According to r2SCAN+rVV10 with HSE06 band edges, Pd2Si(11-21) [P-62m] on a Si2N2O(100) [Cmc21] substrate (remark: this method failed a lab check: a barrier's change between two metals on one substrate) has an electron barrier of 3.95 eV and a hole barrier of 2.70 eV.
At the r2SCAN+rVV10 with HSE06 band edges level, monolayer ZrS2 on NbC(100) (remark: this method failed a lab check: a barrier's change between two contacts, against spectra) shows an electron barrier of 0.304 eV and a hole barrier of 1.68 eV.
At the r2SCAN+rVV10 with HSE06 band edges level, CuTe(001) [Pmmn] on a NaI(100) [Fm-3m] substrate (remark: this method failed a lab check: a barrier's change between two metals on one substrate) shows an electron barrier of 3.09 eV and a hole barrier of 1.38 eV.
At the r2SCAN+rVV10 with HSE06 band edges level, AlB2(10-11) [P6/mmm] on a TlInTe2(100) [I4/mcm] substrate (remark: this method failed a lab check: a barrier's change between two metals on one substrate) shows an electron barrier of 0.0293 eV and a hole barrier of 0.883 eV.
At the r2SCAN with HSE06 band edges level, TiSi2 in contact with BAs(110) (remark: this method failed a lab check: a barrier's change between two contacts on one III–V crystal; this method failed a lab check: a barrier's change between two nitrides or other such compounds on Si or Ge) shows an electron barrier of 1.33 eV and a hole barrier of 0.429 eV.
According to r2SCAN+rVV10 with HSE06 band edges, Fm-3m Pb(110) on P21/c As2Se3(010) (remark: this method failed a lab check: a barrier's change between two metals on one substrate) has an electron barrier of 0.697 eV and a hole barrier of 1.27 eV.
According to r2SCAN+rVV10 with HSE06 band edges, Co(0001)/La-ended La2SiO5(010) has an electron barrier of 2.32 eV.
According to r2SCAN+rVV10 with HSE06 band edges, Ag(111) [Fm-3m] on an Ag2SO4(001) [Fddd] substrate (remark: this method failed a lab check: a barrier's change between two metals on one substrate) has an electron barrier of 1.45 eV and a hole barrier of 1.72 eV.
At the r2SCAN+rVV10 with HSE06 band edges level, P6/mmm LaGa2(10-12) on P-3m1 BaMg2P2(10-11) (remark: this method failed a lab check: a barrier's change between two metals on one substrate) shows an electron barrier of 0.225 eV and a hole barrier of 1.53 eV.
At the r2SCAN with hybrid band edges level, a-Al0.6Zn0.4O1.3 in contact with GaN (remark: a learned potential made the glass; this method failed a lab check: barrier for electrons) shows an electron barrier of 1.34 eV.
At the r2SCAN+rVV10 with HSE06 band edges level, NdGa2(10-11) [P6/mmm] on a ScAl3N4(010) [Cm] [wurtzite (11-20)] substrate (remark: this method failed a lab check: a barrier's change between two metals on one substrate; 4f levels left out) shows an electron barrier of 2.04 eV and a hole barrier of 3.00 eV.
According to r2SCAN+rVV10 with HSE06 band edges, TiAl(001) [P4/mmm] on an AgInO2(01-12) [R-3m] substrate (remark: this method failed a lab check: a barrier's change between two metals on one substrate) has an electron barrier of -0.508 eV and a hole barrier of 2.13 eV.
According to r2SCAN+rVV10 with HSE06 band edges, monolayer ZrS3 on Tl(0001) (remark: this method failed a lab check: a barrier's change between two contacts, against spectra) has an electron barrier of 0.0372 eV and a hole barrier of 1.99 eV.
According to r2SCAN+rVV10 with HSE06 band edges, TiGa3(101) [I4/mmm] on a MgTe2O5(010) [Pbcn] substrate (remark: this method failed a lab check: a barrier's change between two metals on one substrate) has an electron barrier of 1.47 eV and a hole barrier of 1.81 eV.
According to r2SCAN+rVV10 with HSE06 band edges, Ti2N(210) [P42/mnm] on a CuAlO2(01-12) [R-3m] substrate (remark: this method failed a lab check: a barrier's change between two metals on one substrate) has an electron barrier of 1.36 eV and a hole barrier of 2.14 eV.
At the r2SCAN+rVV10 with HSE06 band edges level, Cu(100) [Fm-3m] on a Ca3PN(100) [Pm-3m] substrate, lattice match 3 (remark: this method failed a lab check: a barrier's change between two metals on one substrate) shows an electron barrier of 1.38 eV and a hole barrier of 0.241 eV.
According to r2SCAN+rVV10 with HSE06 band edges, Pm-3n Nb3Ge(100) on P42/nmc ZrO2(001) (remark: this method failed a lab check: a barrier's change between two metals on one substrate) has an electron barrier of 0.969 eV and a hole barrier of 4.72 eV.
According to r2SCAN+rVV10 with HSE06 band edges, R-3m PtCoO2(0001) on Pm-3m BaZrO3(110), fit 2 (remark: this method failed a lab check: a barrier's change between two metals on one substrate) has an electron barrier of 1.71 eV and a hole barrier of 2.97 eV.
According to r2SCAN+rVV10 with HSE06 band edges, Ta(110) [Im-3m] on a GdTaO4(010) [P2/c] substrate (remark: this method failed a lab check: a barrier's change between two metals on one substrate; 4f levels left out) has an electron barrier of 1.18 eV and a hole barrier of 4.42 eV.
At the r2SCAN+rVV10 with HSE06 band edges level, Cu(111)/CaO(110) shows an electron barrier of 2.20 eV.
At the r2SCAN+rVV10 with HSE06 band edges level, MgCu2(110) [Fd-3m] on an AlF3(10-14) [R-3c] substrate, lattice match 2 (remark: this method failed a lab check: a barrier's change between two metals on one substrate) shows an electron barrier of 2.71 eV and a hole barrier of 8.03 eV.
Measurements on Fe on Ge find a Schottky barrier for electrons of 0.42 eV (300 K, n-type, highest reported value). At the r2SCAN with HSE06 band edges level, Fe in contact with Ge(111) shows an electron barrier of 0.579 eV and a hole barrier of 0.0741 eV.
According to r2SCAN+rVV10 with HSE06 band edges, HoS(100) [Fm-3m] on an Ag3PO4(100) [P-43n] substrate (remark: this method failed a lab check: a barrier's change between two metals on one substrate; 4f levels left out) has an electron barrier of 0.272 eV and a hole barrier of 1.50 eV.
At the r2SCAN with HSE06 band edges level, Hf in contact with InGaAs2(110) (remark: this method failed a lab check: a barrier's change between two contacts on one III–V crystal; this method failed a lab check: a barrier's change between two nitrides or other such compounds on Si or Ge) shows an electron barrier of -0.101 eV and a hole barrier of 0.620 eV.